First-principles data

Formula  Space group  System  Method  Remark  Result
zirconium diboride  P6/mmm, no. 191  interstitial Zn  r²SCAN  not checked against measurements; may not be converged with the cell's size; it pushes an atom of B off its site  E_sol(Zn) vs. bulk Zn 7.45 eV
Ga₃AlP₄  P4̄3m, no. 215  In dopant on an Al site, alloy with an ordered atomic arrangement  r²SCAN  -  Q_Bader(In), q = 0 0.95 e
pseudomorphic Si0.75Ge0.25 on Si(001)  -  Si atom (bonded to 3 Si at 2.35 to 2.40 Å; 2.1 Å from the defect's centre; 7.6 Å into the Si from the other interface) at a Si vacancy (charge -1; spin moment 1 μB; 7.5 Å into the Si from the interface) in a stack  HSE06 ΔSCF  atoms' shifts narrowly missed their lab check; one small model of the interface; the mean of any spin-split line; includes a move of the unpaired electrons, which photoemission may not show; the frozen core made Si's shifts 12% too large in test molecules; includes this model's interface dipole  Si 2p CLS vs. the mean BE in the defect-free Si₀.₇₅Ge₀.₂₅ interior -1.00 eV
H₃O⁺-assisted Si–C bond cleavage by HF in the low-k organosilicate cluster model Si(OSiH₃)(OH)₂-CH₃ in aqueous solution  -  associative mechanism, 3 additional explicit waters, preformed etchant complex at 1 mol/L  PBE0-D3(BJ)/SMD//B3LYP-D4  this method missed its lab check  relative Gibbs energy of the pre-reactive complex (25 °C, separated reactants as zero) 21.0 kJ/mol; G(TS1) − G(separated reactants) for Si–F bond formation with H transfer at 25 °C 55.2 kJ/mol; free energy ΔG of the reaction intermediate referenced to infinitely separated reactants (adduct, 25 °C) 30.0 kJ/mol; Gibbs free energy of TS2 (Si–C bond cleavage with 2 H transfers) relative to the separated reactants at 25 °C 158.7 kJ/mol; G(product complex) − G(separated reactants) at 25 °C -77.5 kJ/mol
the reaction TiCpCl3* + SiI3* → TiCpCl2* + SiClI3* on Si-terminated C49-TiSi2(021) (axes a < c < b)  -  -  RPBE//rev-vdW-DF2  this method puts whole depositions too far uphill; an adsorbed state has a lower form, perhaps behind a barrier; the surface itself rearranges; an adsorbate has partly split  ΔE_rxn (species adsorbed separately) -0.64 eV
chlorine-terminated germanium (100) in the 2×1 reconstruction (one Cl at each end of every dimer)  -  recoil ejection of GeCl from the surface, kick 25° from the outward normal at a random open azimuth to GeCl as a whole, 3 Ge-Ge bonds to the surface, Ge 2.03 Å below the highest atom, 1.28 nm² cell at 0 K, one trajectory at 6.356 eV recoil  r²SCAN molecular dynamics  -  off-normal angle of the GeCl₂ trajectory as it gets clear of the surface 44 degrees; in-plane centre-of-mass kinetic energy of the GeCl₂ group as it comes free 0.41 eV; internal kinetic energy E_kin,int of GeCl₂ on clearing the surface 0.36 eV; Ek(slab) when the GeCl₂ gets clear of the surface 0.58 eV; maximum atomic displacement in the slab as the GeCl₂ clears the surface 1.46 angstrom
initially clean Mo(100) with 1.3 S atoms added per nm²  -  recoil ejection of Mo from the surface, Mo given momentum along the outward surface normal, 9 Mo-Mo and 1 Mo-S bonds to the rest of the surface, Δz = 1.42 Å below the highest atom, 0.79 nm² cell, 0 K  PBEsol on r²SCAN geometries  the same calculation in r2SCAN missed its lab check on differences between elements' cohesive energies  energy to remove a neutral Mo atom to infinity without relaxation 8.27 eV
wurtzite gallium nitride  P6₃mc, no. 186  complex formed by a B dopant on a Ga site and a S dopant on a N site, charge +1, Cs symmetry, local vibrational mode: the 5th highest of 8, in a phonon gap  r²SCAN  its lab check passed, but had no case like this  ω_harm 451 cm⁻¹; harmonic vibrational frequency with the defect's ¹¹B replaced by ¹⁰B 455 cm⁻¹
clean Si(001)-2×1, strained by +3.0% in its plane  -  reaction Pb (adatom) + Si (top layer) → Pb (top layer) + Si (adatom) (incorporation of an adatom), 2.51 nm² cell  rev-vdW-DF2//r²SCAN+rVV10  not checked against measurements  energy change on incorporation (negative if favorable) 0.36 eV
gaseous Se(NH2)(NHtBu)  -  name: amido(tert-butylamido)selenium  binary-encounter-Bethe (BEB) theory on G0W0 levels//ωB97X-D3(BJ)  this method missed its lab check  total electron ionization (EI) cross-section maximum 21.6 Å²
fluorinated monoclinic ZrO2(-111), with 18.0 F per nm²  -  reaction ZrCl3* + F* + SiCl4(g) → ZrCl4* + SiFCl3(g) at a top Zr atom (originally bonded to 6 F; already out on the surface, 6.4 Å from its lattice site), in a rebuilt form of the surface, 1.33 nm² cell  ωB97M-V//r²SCAN+rVV10  not checked against measurements; a state may be metastable; the surface has many rebuilt forms, and lower ones may exist; the surface is metastable, as it has a lower form  ligand uptake energy (negative = exothermic) -0.04 eV
reaction of the HF₂⁻ anion with Al(OH)₂(H₂O)–NHAl(OH)₂(H₂O) (model compound for AlN) that cleaves the Al–N linkage in water  -  with 3 extra explicit water molecules and 1 M etchant, route where the new group first attaches to the metal  LC-ωPBE-D3(BJ)/SMD//B3LYP-D4  this method missed its lab check; includes the metal's uptake of water; the metal may hold too few waters; forms with a further bridge, which can be much lower, were left out  activation free energy from the separated reactants to the first transition state (Al–F bond formation) at 25 °C 20.0 kJ/mol; relative Gibbs energy of intermediate 1 (bond intact, new group other than H2O on the metal center, 25 °C, separated reactants = 0) -31.1 kJ/mol; ΔG of TS2 vs. separated reactants (Al–F formation, 25 °C) -10.9 kJ/mol
amorphous GeSe with one added Ag atom  -  defect charge +1, ensemble average over cells  r²SCAN  a learned potential made the glass  Bader charge on the silver (Ag) atom before migration 0.33 e; total magnetization at the starting point of the migration path 0.0 μB; nearest-neighbor distance of Ag in the initial state of migration 2.58 angstrom; strain energy of the glass in the initial state of migration 0.26 eV
amorphous indium gallium zinc oxide with an atomic ratio of In:Ga:Zn = 1:2:1  -  Zn atom (bonded to 4 O; 3.59 Å from the defect) at an O vacancy (charge +2; the missing O was bonded to 2 Ga and 1 Zn; nearest metals Ga at 2.5 Å, Zn at 2.7 Å, Ga at 2.7 Å, Ga at 2.9 Å and Ga at 3.1 Å)  HSE06 on r²SCAN geometries  such values missed their lab check; a learned potential made the glass  ⁶⁷Zn NQCC (C_Q) -37.5 MHz
wurtzite aluminum nitride  -  Pd dopant on an Al site, charge -2, spin 1/2, about Cs symmetry, nucleus: N with 4 Al at 1.89 to 1.91 Å, 3.15 Å from the atom with the most spin  PBEsol on HSE06 geometries  -  a_iso(¹⁴N) 9.03 MHz; ¹⁴N dipolar HFCC A_dip (A∥ = A_iso + 2A_dip) 1.35 MHz; e²Qq/h (¹⁴N) -0.10 MHz; N↑ − N↓ in the atom's Voronoi cell 0.030 electrons
splitting of surface-bound SiHCl₃ into surface-bound SiCl₃ and H on the Co/Si-terminated (100) face of CoSi already carrying 13.7 adsorbed silicon atoms per square nanometer  -  A = 1.17 nm²  RPBE//rev-vdW-DF2  it binds differently on the clean surface; the clean surface's value is doubtful  transition-state energy relative to that on the clean surface, both referenced to the gas phase 1.21 eV
Ni₂Al₃  P3̄m1, no. 164  -  RPBE on rescaled r²SCAN geometries  not checked against measurements  bulk Sharvin conductance per unit area in the [0001] direction at 300 K 0.449 ×10¹⁵ S/m²
the reaction SiH3Cl* → SiH2Cl* + H* on Si-terminated tetragonal WSi2(112) precovered with 6.4 Br per nm²  -  1.24 nm² cell  rev-vdW-DF2  this method missed its lab check on clean surfaces' barriers; the surface itself rearranges; the layer has a lower arrangement that the search missed; the layer rearranges into a higher form than its reference, and a lower one may exist  activation energy (Ea) relative to the adsorbed reactant state 1.23 eV
cubic diamond (carbon)  -  complex formed by substitutional Ge and interstitial H, spin magnetic moments of 0 and 1 μB in charge states +1 and 0, respectively  HISS  it has rearranged away from the named sites; the pair isn't bound at some charges; such values missed their lab check  lattice relaxation energy in charge state +1, starting from the relaxed structure of charge state 0 0.21 eV; Huang–Rhys factor in charge state +1, starting from the geometry of charge state 0 3.2; effective harmonic phonon energy of the q = +1 potential energy curve in the +1/0 configuration coordinate diagram 64 meV; lattice relaxation energy in charge state 0, starting from the relaxed structure of charge state +1 0.68 eV; Huang–Rhys factor in charge state 0, starting from the geometry of charge state +1 6.6; effective harmonic phonon energy of the q = 0 potential energy curve in the +1/0 configuration coordinate diagram 104 meV
amorphous indium gallium zinc oxide with an atomic ratio of In:Ga:Zn = 3:2:1  -  O atom (bonded to 3 In; to 4 In without the defect; 3.14 Å from the defect) at interstitial H (charge -1; as a hydroxyl; nearest metals Ga at 2.5 Å, Ga at 2.6 Å, Ga at 2.6 Å, In at 2.8 Å and In at 2.8 Å)  HSE06 on r²SCAN geometries  such values missed their lab check; a learned potential made the glass; it may ionize in a larger cell; metals trap two of the electrons, and in HSE06 such forms are almost never as stable as charge +1; includes a lasting rearrangement of the glass  oxygen-17 quadrupolar coupling C_Q 3.68 MHz
amorphous indium gallium zinc oxide with an atomic ratio of In:Ga:Zn = 2:1:1  -  O atom (bonded to 2 In and 1 Ga; 3.34 Å from the defect) at an O vacancy (charge +2; the missing O was bonded to 1 In and 2 Ga; nearest metals Ga at 1.7 Å, Ga at 2.2 Å, In at 2.3 Å, Zn at 3.1 Å and In at 3.3 Å)  r²SCAN  such values missed their lab check; a learned potential made the glass; includes a lasting rearrangement of the glass  oxygen-17 quadrupolar coupling C_Q 5.35 MHz; asymmetry parameter of the nuclear quadrupole interaction 0.32
AlI₃* → AlI₂* + I* step on a NiAl(110) slab with Al/Ni termination and 2.4 acac per nm² already adsorbed  -  1.64 nm² cell, acac: acetylacetonate  harmonic transition-state theory on rev-vdW-DF2  this method missed its lab check on clean surfaces' barriers; it may split as it lands; the saddle has no imaginary mode on a rigid slab; DFT didn't follow the whole path; may be too fast, as any rise to the separated fragments isn't counted  log10(kf/s⁻¹) at 200 °C 11.8; log10(kf/s⁻¹) at 300 °C 11.8; log10(kf/s⁻¹) at 400 °C 11.9
Ti2AlC  P63/mmc  Bi on Ti's site  r²SCAN  -  partial charge on bismuth from Bader analysis -0.54 e; μ(Bi) 0 μB; trace of the relaxation volume tensor 9.7 Å³; shortest Bi-Al interatomic distance 2.80 angstrom; shortest Bi-C interatomic distance 2.81 angstrom; shortest Bi-Ti interatomic distance 3.18 angstrom
near-interface Si dangling bond (back bonds: 2 N, 1 O) in Si₂N₂O on Si(001)  -  3.4 Å into the amorphous Si2N2O from interface 2, total charge 0, reaction: Si• + HF → Si-F + H  RPBE  one path at one site in one model; the released atom ends up bonded, not free; an end point may not be fully relaxed; not checked against measurements  energy change from the isolated neutral dangling bond and gaseous HF to the final state -0.12 eV
clean amorphous Al₂O₃  -  Si atom (in ClH2Si; bonded to 2 H and Cl, and to O of the surface) of reacted SiH2Cl2 (split into ClH2Si (on O) and Cl (on Al)), surface concentration Γ = 0.90 nm⁻²  r²SCAN ΔSCF on r²SCAN+rVV10 geometries  its lab check passed, but had no case like this; one small patch, and a learned potential made the glass; other products may be lower  Si 2p3/2 binding energy (referenced to the vacuum level of the adsorbate-free surface, calibrated to one measured line) 108.16 eV
amorphous indium gallium zinc oxide with an atomic ratio of In:Ga:Zn = 5:1:6  -  O atom (bonded to 2 In and 2 Zn; 2.84 Å from the defect) at an O vacancy holding one H (charge -1; as H on metal; the missing O was bonded to 2 In and 2 Zn; nearest metals Zn at 2.0 Å, In at 2.0 Å, Zn at 2.2 Å, In at 2.4 Å and Zn at 3.1 Å)  HSE06 on r²SCAN geometries  such values missed their lab check; a learned potential made the glass; it may ionize in a larger cell; metals trap two of the electrons, and in HSE06 such forms are almost never as stable as charge +1  oxygen-17 quadrupolar coupling C_Q -1.64 MHz
gas-phase dissociation Pt(MeCp)Me2(NH2) → Pt(MeCp)Me(NH2) + CH3  -  -  r²SCAN-D4//ωB97X-D3(BJ)  not checked against measurements  bond dissociation energy at 0 K 1.74 eV
silicon carbide  P6₃mc, no. 186  Al_i at the C-terminated core of the 30° Shockley partial of a basal-plane dislocation, 4H polytype, Burgers vector 1/3⟨1-100⟩, line along ⟨11-20⟩, glide plane (0001), core structure: glide set, with its core atoms paired along the line, one defect per 12.3 Å of line  HSE06 on r²SCAN geometries  the same calculation in r2SCAN missed its lab check in Si  defect–dislocation binding energy at midgap EF, q = +1 at the core and q = +3 in the bulk, positive for attraction 4.36 eV; Eb to the dislocation (q = +1, Eb > 0 attractive) 5.57 eV
cubic aluminum arsenide  -  interstitial Si, charge state +2  PBEsol (partly with r²SCAN force constants) + T-matrix  not checked against measurements; the defect's scattering is probably a little low; a charged defect's resonance can depend on the cell's size  lowest resonant phonon-scattering frequency, sharp or broad, from the scattering phase shifts 1.8 THz
Si₃H₈* → SiH₃SiHSiH₃* + H* step on a NiSi(111) slab with Ni/Si termination and 1.3 iPr-amd per nm² already adsorbed  -  1.54 nm² cell, iPr-amd: N,N'-diisopropylacetamidinate  harmonic transition-state theory on RPBE//rev-vdW-DF2  an adsorbed state may be short-lived; a lower path, on which other bonds change too, may exist  300 °C reverse rate constant per site at unit coverages, log10(k/s⁻¹) 2.5
hydroxylated bixbyite In₂O₃(111) with 3.4 bridging OH/nm²  -  reaction O-H* + MgCp2 → O-Mg(C5H5)* + CpH (first ligand exchange), surface supercell of 1.78 nm²  RPBE//r²SCAN+rVV10  r2SCAN+rVV10 missed its lab check on barriers; a higher saddle may lie on the way; a lower path may exist  activation energy from the adsorbed state 0.75 eV; transition-state energy relative to the separated reactants 1.18 eV; reverse activation energy from the adsorbed products 1.67 eV; overall reaction barrier, maximum energy rise from any state to a subsequent state, including product desorption 1.18 eV
amorphous In-Ga oxide (In:Ga = 1:5)  -  Ga atom (with a share of the trapped electrons; neighbours O at 1.86, 1.89 and 1.90 Å; nearest metal In at 2.62 Å; 4.11 Å from the defect) at interstitial H (charge -1; as a hydroxyl; nearest metals Ga at 2.3 Å, Ga at 2.7 Å, Ga at 2.7 Å, Ga at 2.7 Å and In at 2.8 Å)  HSE06 on r²SCAN geometries  such values missed their lab check; a learned potential made the glass; metals trap two of the electrons, and in HSE06 such forms are almost never as stable as charge +1; includes a lasting rearrangement of the glass  C_Q(⁷¹Ga) 13.6 MHz; asymmetry parameter of the nuclear quadrupole interaction 0.82